{"compound": "B2H6 adsorption complex on hydroxylated m-HfO2(-111) (2.3 terminal OH/nm², 2.3 bridging OH/nm², 2.3 H2O/nm²)", "system": "molecularly adsorbed at 0.76 per nm²", "method": "r²SCAN+rVV10", "shortest bond from adsorbate H to surface Hf [Å]": 2.42, "largest change in B-H bond length on adsorption [Å]": 0.016}